DFT results

NaLiS (F-43m)
functional: r²SCANh
computed band gap: 4.33 eV

zinc germanium nitride (P4̄m2)
functional: DFT (r2SCAN)
mass that the first step takes up as O2: 28.9 %

tungsten iron phosphide (WFeP₂) (P2₁/m)
functional: DFT (r2SCAN)
largest atomic moment: 2.17 μB
magnetisation: 0.00 T
size of the spin polarisation at Fermi level: 0.0 %
lead of parallel spins over the best other order: -99 meV per magnetic atom

hexagonal CsNiF3 (P63/mmc)
functional: r²SCAN+rVV10
density: 4.89 g/cm³
energy above competing phases: 15 meV/atom
cohesive energy: 4.29 eV/atom

lanthanum yttrium scandium oxide (La₂Y₂Sc₂O₉) (C2/m)
functional: DFT-PBE
density: 5.42 g/cm³
energy above competing phases: 82 meV/atom
cohesive energy: 7.00 eV/atom

YPtSn intermetallic (P6̄2m)
functional: DFT (r2SCAN)
density: 10.30 g/cm³
energy above competing phases: -154 meV/atom
cohesive energy: 5.54 eV/atom
states at Fermi level: 0.30 per eV per atom

Sc₃Pt₄In intermetallic (R3̄m)
functional: DFT (r2SCAN)
net moment: 0.00 μB/atom

GdCd2 (P6/mmm)
functional: DFT (r2SCAN)
energy of formation: -0.37 eV/atom

CdBiO₂I (Amm2)
functional: r²SCAN+rVV10
density: 7.43 g/cm³
cohesive energy: 3.39 eV/atom

lead tungsten oxide (Pb₃WO₆) (R3)
functional: DFT-PBE
density: 8.88 g/cm³
energy above competing phases: 62 meV/atom
cohesive energy: 5.15 eV/atom

CaEuC₂O₆ (P2₁/m)
functional: DFT (r2SCAN)
energy of formation: -2.39 eV/atom

Sr₂Ca₃Mg₄In intermetallic (R3̄m)
functional: DFT-PBE
net moment: 0.00 μB/atom

Ta6Ni7Ir2Pt5 (Cm)
functional: DFT (r2SCAN)
bulk modulus: 260 GPa

manganese difluoride (Pa3̄)
functional: r²SCAN+U+rVV10
energy of formation: -2.94 eV/atom
measured: MnF2 (P42/mnm): formation enthalpy -2.7464 eV/atom (298 K)

tantalum nickel boride (TaNiB) (Cmcm)
functional: DFT-PBE
net moment: 0.00 μB/atom

VAsO₄ (P2₁2₁2)
functional: r²SCAN+U
volume: 9.6 Å³/atom

lithium manganese tin oxide (Li₂MnSnO₄) (I4̄m2)
functional: G0W0@HSE06
least direct gap within one spin by G0W0 from HSE06: 3.16 eV
splitting of the conduction edge between the spins by G0W0 from HSE06: 0.00 eV
band gap by G0W0 from HSE06: 3.05 eV
splitting of the valence edge between the spins by G0W0 from HSE06: 0.00 eV

potassium sodium antimonide (K₂NaSb) (P6₃/mmc)
functional: DFT-PBE
computed band gap: 0.40 eV

sodium lutetium mercury fluoride (NaLuHgF₆) (P3)
functional: DD-r²SCANH with spin-orbit coupling
computed band gap: 7.61 eV

TiPb₂GeO₆ (P4mm)
functional: r²SCANh
energy of formation: -2.04 eV/atom

CrAlO₄H₂ (P3̄m1)
functional: r²SCAN+rVV10
volume: 8.0 Å³/atom

BaSnAs₂O₈ (P321)
functional: DFT (r2SCAN)
net moment: 0.00 μB/atom

LAH (P3₁21)
functional: DD-RSH-CAM
computed excess of the least direct gap over the band gap by DD-RSH-CAM: 0.40 eV

double perovskite FeAgCs₂Br₆
functional: hybrid DFT (HSE06)
volume: 32.5 Å³/atom